Calculated properties

formula & symmetry & case & functional & remark & result \\
\hline
Mg4Ag3Ga & P4/mmm & In substituting for Mg (8-fold site), 1 in 16 & HSE & doubtful & density of states within about 0.4 eV of the Fermi energy 0.292 states/eV per atom \\
In$_2$AlAs$_3$ & C222$_1$ & Ge-for-As substitution (next to 2 Al and 2 In), on 1 of 12 sublattice sites & optB86b-vdW & doubtful: it includes the strain energy of another functional's geometry & substitution energy 1.35 eV \\